Crystal	Space group	Case	Functional	Result	experimental value
orthorhombic MgGeN2	Pna21	Li on Mg's site	derived from HSE06, and from the study of a defect (r²SCAN, against HSE06's band edges, with one trapped carrier's self-interaction removed)	distance of the dopant's acceptor level from the nearer band edge 1.01 eV	-
Ga₃TeS₂	Cmcm	-	HSE	theoretical least direct gap 2.73 eV; theoretical band gap with spin-orbit coupling 2.64 eV; density 3.98 g/cm³; energy above competing phases 16 meV/atom	-
Ba₂TiO₄	P2₁/c	-	GGA-PBEsol	density 5.29 g/cm³; energy above competing phases -10 meV/atom	density 5.3 g/cm³ (pycnometric)
Lu2O2Se	P-3m1	-	r²SCAN+rVV10	formation energy -3.40 eV per atom	-
Hf2V4Al3C3	C2/c	-	r²SCAN	formation energy -0.70 eV per atom	-
Zr3Ta2Ga3C	P63/mcm	-	GGA-PBEsol	volume 16.5 Å³ per atom	-
W₂MoZn	P4/nmm	(0 0 1) facet	r²SCAN	surface energy 0.92 J/m²	-
Ta₂O₅	I4/mmm	-	HSE	theoretical band gap 2.51 eV	Ta2O5 (phase not stated): band gap 4.0 eV (approximate)